First-principles data

At the rev-vdW-DF2 level, an ordered monolayer of the carboxylic acid C5H10O2 (R-COOH → RCOO* + ½ H2, R = butyl) on bare Rh(111) (5.36 molecules per nm², 1 per cell) shows a no. of gauche bonds in tails of 0 per cell, a ⟨N_bonds⟩ (molecule–surface) of 2 per molecule and a bond length ⟨r(O_mol–Rh_surf)⟩ of 2.08 Å.

At the rev-vdW-DF2 level, an ordered monolayer of the silanetriol C12H25F3O3Si (O-H* + R-Si(OH)3 → O-Si(OH)2R* + H2O, R = 12,12,12-trifluorododecyl) on β-Si3N4(0001) terminated with 6.0 OH nm⁻² and 6.0 NH nm⁻² (packing density 4 molecules/nm², 2 per supercell) (remark: the silanes aren't cross-linked) shows a no. of gauche bonds in tails of 0 per cell, a ⟨N_bonds⟩ (molecule–surface) of 1 per molecule and a bond length ⟨r(Si_mol–O_surf)⟩ of 1.65 Å.

At the rev-vdW-DF2 level, an ordered monolayer of the sulfonic acid C4H10O3S (R-SO3H → RSO3* + ½ H2, R = butyl) on bare Ir(111) (4.49 molecules per nm², 2 per cell) shows a no. of gauche bonds in tails of 0 per cell, a ⟨N_bonds⟩ (molecule–surface) of 2 per molecule and a bond length ⟨r(O_mol–Ir_surf)⟩ of 2.15 Å.

At the rev-vdW-DF2 level, an ordered monolayer of the phosphonic acid C11H25O4P (R-PO(OH)2 → RPO3H* + ½ H2, R = 11-hydroxyundecyl) on bare (100) surface of TiN (packing density 4.48 molecules/nm², 2 per supercell) shows a no. of gauche bonds in tails of 0 per cell, a ⟨N_bonds⟩ (molecule–surface) of 2 per molecule and a bond length ⟨r(O_mol–Ti_surf)⟩ of 2.07 Å.

At the rev-vdW-DF2 level, an ordered monolayer of the sulfonic acid C10H5F17O3S (R-SO3H → RSO3* + H*, R = 1H,1H,2H,2H-perfluorodecyl, H* on a surface anion) on bare w-ZnO(10-10) (packing density 1.99 molecules/nm², 1 per supercell) shows a no. of gauche bonds in tails of 0 per cell, a ⟨N_bonds⟩ (molecule–surface) of 2 per molecule and a bond length ⟨r(O_mol–Zn_surf)⟩ of 2.00 Å.

According to rev-vdW-DF2, an ordered monolayer of the amine C4H11N (R-NH2 → RNH2*, R = butyl) on bare CoSi2(111), ending in a Si-Co-Si trilayer (packing density 4.1 molecules/nm², 2 per supercell) (remark: not every molecule is bonded to the surface) has a no. of gauche bonds in tails of 0 per cell, a ⟨N_bonds⟩ (molecule–surface) of 0.5 per molecule and an adsorbate–surface N–Si bond length of 1.96 Å.

At the rev-vdW-DF2 level, an ordered monolayer of the amine C4H11N (R-NH2 → RNH2*, R = butyl) on pristine Au(111) (packing density 3.92 molecules/nm², 2 per supercell) (remark: without the herringbone reconstruction; not every molecule is bonded to the surface) shows a no. of gauche bonds in tails of 0 per cell, a ⟨N_bonds⟩ (molecule–surface) of 0.5 per molecule and an adsorbate–surface N–Au bond length of 2.34 Å.